mBEEF run on Ag2In3 in P4/mbm, (100)-oriented surface, t_film = 3.7 Å (remark: doubtful: it includes the strain energy of another functional's geometry) finished: surface energy σ = 0.50 J/m2
PET-OMat-S (machine-learned potential) run on YPtSn in P-62m, (10-10)-oriented surface, t_film = 19.3 Å finished: surface energy σ = 1.14 J/m2
PET-MAD-S 1.6 (machine-learned potential) run on Ag4Zn5Al in P4/mmm, (110)-oriented surface, t_film = 7.9 Å finished: surface energy σ = 1.03 J/m2
HSE06 run on NbPd2 in I4/mmm, (110)-oriented surface, t_film = 11.8 Å (remark: doubtful: it includes the strain energy of another functional's geometry) finished: surface energy σ = 1.91 J/m2
PBEsol run on Hf2CrN3 in Immm, (001)-oriented surface, t_film = 13.8 Å finished: surface energy σ = 2.94 J/m2
r2SCAN run on CdO in P63/m, (10-10) surface, 19.7 Å film finished: surface energy σ = 0.88 J/m2; vs lab value: CdO (Fm-3m): mean surface energy 0.5 J/m² (rough surface enthalpy from heat of dissolution of powder, heat of solution calorimetry)
r2SCAN run on RbSnCl2I in P-1, (110) surface, 18.4 Å film finished: surface energy σ = 0.11 J/m2
HSE12s run on AlB2-type TiB2 in P6/mmm, (10-11)-oriented surface, t_film = 6.1 Å (remark: doubtful: it includes the strain energy of another functional's geometry) finished: surface energy σ = 3.44 J/m2
r2SCAN+D3(BJ)-ATM run on Cu2O in P43212, (101)-oriented surface, t_film = 3.5 Å (remark: doubtful: the cells may differ in a second way, such as a distortion that only some of them made, so their differences needn't come from the stated change) finished: surface energy σ = 0.71 J/m2
r2SCAN+rVV10 run on VP4 in C2/m, (001)-oriented surface, t_film = 9.8 Å (remark: doubtful: it includes the strain energy of another functional's geometry) finished: surface energy σ = 1.64 J/m2
vdW-DF2 run on Ca2Mg4Zn in R-3m, (0001)-oriented surface, t_film = 7.4 Å finished: surface energy σ = 0.44 J/m2
r2SCAN run on Mg2Ir2Al in Immm, (010) surface, 11.1 Å film finished: surface energy σ = 2.19 J/m2